Computed values

| Compound | Case | Theory | Remark | Result |
|---|---|---|---|---|
| a free-standing (0001) film of 7 cation layers cut from wurtzite (P63mc) ZnO | 2×2 cell, with 2 × (OH⁻ added on the positive face and H⁺ added on the negative face), doped with 1 Ga for Zn and 1 N for O per 36 Å² cell, dopants in the outermost cation layer at the polarization's negative face | PBEsol on r2SCAN+rVV10 geometries | not checked against measurements | solution energy (taking up β-Ga2O3 and NH3 and giving off wurtzite ZnO and H2O) 0.028 eV per Ga |
| substrate-free ZrO$_2$ film with a thickness of 6 cation layers, cut parallel to the (001) plane of the polar Pca21 crystal | polar axis: c, cell: 1x2 (53 Å²), adsorbates per cell: 2 each of OH⁻ (positive face) and H⁺ (negative face), dopants per cell: 2 Ga on Zr sites (middle layers), O vacancies per cell: 1 | PBEsol on r2SCAN+rVV10 geometries | not checked against measurements; the doped film is only metastable; includes a rearrangement of a face | solution energy per Ga, taking up β-Ga$_2$O$_3$ and giving off monoclinic ZrO$_2$ 0.665 eV per Ga |
| substrate-free Hf$_{0.5}$Zr$_{0.5}$O$_2$ film with a thickness of 6 cation layers, cut parallel to the (100) plane of the polar Pca21 crystal | P along c, Hf/Zr alternating planes, 1×2, bare, 2×Ga_Hf and 1×V_O per 51 Å² cell, dopants in cation layer 2 from the undoped film's lower-vacuum-level face | r2SCAN+rVV10 | not checked against measurements; the doped film is only metastable | solution energy per Ga, taking up β-Ga$_2$O$_3$ and giving off monoclinic HfO$_2$ 0.542 eV per Ga; Δ(ΔE$_{vac}$) on doping (higher minus lower vacuum-level face of the undoped film) -0.05 eV |
| free-standing wurtzite (P6_3mc) AlN(0001) slab with 7 cation layers | 2×2 supercell, 3 × (OH⁻ on the +P face, H⁺ on the −P face), 1 Ga_Al per 33 Å² cell in the outermost +P cation layer | LDA on r2SCAN+rVV10 geometries | not checked against measurements | solution energy (taking up wurtzite GaN and giving off wurtzite AlN) 0.064 eV per Ga |